Compound, Symmetry, System, Functional, Energy of formation [eV per atom], measured
Ag2BiGeO5, P-1, -, r2SCAN+rVV10, -1.02, -
GaInPtSe5, P-1, spin polarization neglected, r2SCAN+rVV10, -0.50, -
CIn2, P2, -, DFT (r2SCAN), 0.02, -
Bi3V, Cmce, -, r2SCAN+rVV10, 0.09, -
MnSiO3, R-3, -, r2SCAN+U, -2.60, MnSiO3 (P-1): formation enthalpy = -1320.9 kJ/mol (298 K)
BaMgSe6Sn2, Pccn, spin polarization neglected, DFT (r2SCAN), -1.01, -
B2O3 (boron trioxide), Cmcm, spin polarization neglected, r2SCAN+rVV10, -2.54, "B2O3 (hexagonal, P3121): formation enthalpy = -1272 kJ/mol"
Fe2Ga3Al5, Cmcm, -, DFT (r2SCAN), -0.09, -
Ge2S6Te, C2, -, r2SCAN+rVV10, -0.23, -
Li2MoTe3, Cm, -, DFT (r2SCAN), -0.57, -
GePt2Ti, Imm2, spin polarization neglected, DFT (r2SCAN), -0.73, -
Ba3GaN4Ti, P-1, -, DFT (r2SCAN), -1.04, -
CoS2Se6Ti3, C2/m, -, r2SCAN+rVV10, -1.04, -
CO4Ta, P21/c, -, r2SCAN+rVV10, -2.28, -
KNaSiF6 (potassium sodium hexafluorosilicate), Pna21, -, DFT (r2SCAN), -3.37, -
ZnTi2GeS6, Pm, -, r2SCAN+rVV10, -1.13, -